r2SCAN+rVV10 predicts that cubic Pd3VTe4 (space group P-43m) has a free-carrier plasma energy without interband screening of 2.64 eV, an energy of the lowest plasmon mode of 15.39 eV, a solar absorptance of an opaque sample of 52 %, a VLT (10 nm film) of 42 % and an interband ε_2 averaged over 800–2500 nm of 22.

DFT-HSE06 predicts that trigonal Na3Bi2Cl9 (space group P321) has a calculated band gap of 4.18 eV.

r2SCAN + SOC gives rhombohedral Tl2U3HfO12 (space group R-3m) a spin-orbit-induced spin splitting in the valence band of 0.00 meV, a spin-splitting parameter α of the valence band of 0.00 eV Å, a spin-orbit-induced spin splitting in the conduction band of 0.00 meV and a spin-splitting parameter α of the conduction band of 0.00 eV Å.

DFT-r2SCAN gives Ta4BSe5 (space group C2/m) an average net Bader charge per Ta atom of 1.60 e, an average net Bader charge per B atom of -1.89 e and an average net Bader charge per Se atom of -0.90 e.

DFT-r2SCAN predicts that Mg3AuAl3Ge2 (space group P-62m) has a magnesium electric field gradient (V_zz) of -0.58 ×10²¹ V/m², a quadrupole asymmetry parameter for magnesium of 0.33, an absolute value of eQV_zz/h at the magnesium nucleus of 2.77 MHz, a position of the highest-frequency peak in the magnesium NQR spectrum of 0.814 MHz, an aluminum electric field gradient (V_zz) of 0.88 ×10²¹ V/m² and a quadrupole asymmetry parameter for aluminum of 0.78.

DFT-r2SCAN gives rhombohedral RbMo6Se7 (space group R-3) a shear modulus of 14.2 GPa, a modulus of elasticity of 37.3 GPa, a Poisson coefficient of 0.32, a theoretical density of 5.99 g/cm³, a bulk modulus under hydrostatic loading of 30.3 GPa and a universal anisotropy of 3.5.

DFT-r2SCAN predicts that orthorhombic CaLaCu4 (space group Immm) has an absorption cross section per particle volume (C_abs/V) for a small sphere immersed in water, 400 to 700 nm of 24 μm²/μm³ and an absorption cross section per particle volume (C_abs/V) for a small sphere immersed in water, 700 to 1350 nm of 5.1 μm²/μm³.

r2SCAN+rVV10 gives tetragonal ordered RbNaSe0.5S0.5 (space group P4mm) a sulfur electric field gradient (V_zz) of 0.064 ×10²¹ V/m², a quadrupole asymmetry parameter for sulfur of 0.00, an absolute value of eQV_zz/h at the sulfur nucleus of 0.108 MHz and a position of the highest-frequency peak in the sulfur NQR spectrum of 0.054 MHz.

r2SCAN+rVV10 predicts that monoclinic RhHfTe4 (space group P2/m) has an average net Bader charge per Rh atom of -0.13 e, an average net Bader charge per Hf atom of 1.76 e and an average net Bader charge per Te atom of -0.41 e.

r2SCAN+rVV10 predicts that monoclinic VTe2 (space group C2/m) has a N(E_F) with SOC of 0.47 per eV per atom.

DFT-r2SCAN predicts that Ga6Al (space group P4/mmm) has a free-carrier plasma energy without interband screening of 9.31 eV, a lowest of the three principal unscreened plasma energies of 8.68 eV, an energy of the lowest plasmon mode of 13.95 eV, a plasmonic figure of merit −ε′/ε″ at 633 nm of 1.9, a solar absorptance of an opaque sample of 12 % and a VLT (10 nm film) of 7 %.

DFT-r2SCAN gives Ba3Ca2Ge2N6 (space group C2/c) a ΔH_f of -0.84 eV/atom.

DFT-r2SCAN gives tetragonal Ni5GeP (space group P4/mmm) an ω_p of 3.72 eV, a v_F,rms of 3.16 ×10⁵ m/s, a bulk resistivity × electron mean free path of 12.7 ×10⁻¹⁶ Ω m², a lowest free-carrier plasma energy of 3.59 eV, a max. plasma freq. of 3.97 eV and an electrical resistivity times electron mean free path (ρ·λ) for transport along the best axis of 12.0 ×10⁻¹⁶ Ω m².

DFT-r2SCAN predicts that orthorhombic LaY2Mg3RhIr2 (space group Amm2) has a cell volume per atom of 21.1 Å3/atom.

DFT-r2SCAN predicts that orthorhombic TiPd2Au (space group Pmmn) has a Ti 3d partial density of states at the Fermi level per eV per Ti atom of 1.09, a Pd 4d partial density of states at the Fermi level per eV per Pd atom of 0.17 and an Au 5d partial density of states at the Fermi level per eV per Au atom of 0.097.

r2SCAN+rVV10 gives rhombohedral SrBi2SnS6 (space group R3) a shear modulus of 12.4 GPa, a modulus of elasticity of 34.7 GPa, a Poisson coefficient of 0.40, a theoretical density of 5.13 g/cm³, a bulk modulus under hydrostatic loading of 58.3 GPa and a universal anisotropy of 3.3.

r2SCAN+rVV10 gives Rb2UO2S2 (space group C2/m) a B/G of 2.21, a P-wave velocity V_P of 3.27 km s⁻¹, a transverse elastic wave velocity v_t of 1.74 km s⁻¹, an average elastic wave velocity v_m of 1.94 km s⁻¹, a T_D of 199 K and a κ_min of 0.45 W/m·K.

DFT-r2SCAN gives tetragonal La2Pt4Al3Si (space group P-4m2) (remark: elastically unstable) a theoretical density of 10.1 g/cm³.

DFT-r2SCAN gives monoclinic BaMg2Si2 (space group P21/m) an ω_p of 2.14 eV, a v_F,rms of 5.28 ×10⁵ m/s, a bulk resistivity × electron mean free path of 67.9 ×10⁻¹⁶ Ω m², a lowest free-carrier plasma energy of 0.51 eV, a max. plasma freq. of 3.41 eV and an electrical resistivity times electron mean free path (ρ·λ) for transport along the best axis of 31.4 ×10⁻¹⁶ Ω m².

DFT-HSE06 predicts that C8H13N2O5P (space group Pc) has a calculated band gap of 4.41 eV.

DFT-r2SCAN gives triclinic PtTeBr2 (space group P-1) a r²SCAN bandgap excluding SOC of 0.85 eV.

DFT-r2SCAN gives triclinic RbK6NaO (space group P1) a Bader volume averaged over Rb sites of 97.8 Å³, a Bader volume averaged over K sites of 40.7 Å³, a Bader volume averaged over Na sites of 139.5 Å³ and a Bader volume averaged over O sites of 24.1 Å³.

r2SCAN+rVV10 gives tetragonal Sn2AsSe (space group I41/amd) a g(E_F) of 0.35 per eV per atom.

r2SCAN+rVV10 predicts that trigonal HgS2O6F2 (space group P-3) has an in-plane (ab) hole effective mass of 2.0 m_e.

DFT-r2SCAN gives orthorhombic ScMgCu10 (space group Pmmm) an ε_2^inter(3 eV) of 9.2 and an ε_2^inter(5 eV) of 4.7.

DFT-r2SCAN gives tetragonal Nb3WMo4 (space group P4/mmm) an interband ε_2 averaged over 800–2500 nm of 31.

r2SCAN+rVV10 gives cubic La3Pd3Bi4 (space group I-43d) a nearest-neighbour bond length d(Pd–Bi) of 2.84 Å and a nearest-neighbour bond length d(La–Pd) of 3.11 Å.

DFT-r2SCAN gives orthorhombic U3Ni4P4 (space group Immm) a U 6d partial density of states at the Fermi level per eV per U atom of 0.45, a U 5f partial density of states at the Fermi level per eV per U atom of 1.88, a Ni 3d partial density of states at the Fermi level per eV per Ni atom of 0.47 and a P 3p partial density of states at the Fermi level per eV per P atom of 0.17.

r2SCAN+rVV10 predicts that hexagonal Ca6IrTe2 (space group P-62m) has a N(E_F) with SOC of 0.29 per eV per atom.

DFT-r2SCAN predicts that CaZrZn (space group I4/mmm) has an electron count per formula unit in the interstitial region of 0.08.

DFT-r2SCAN gives orthorhombic BaCd2Ti2O7 (space group Imm2) a m_e*[001] of 0.63 m_e, an electron mass parallel to the a-axis of 0.72 m_e and an effective electron mass in the b direction of 1.1 m_e.

DFT-r2SCAN gives monoclinic Sc2ZnSi (space group P21/m) a cell volume per atom of 19.0 Å3/atom.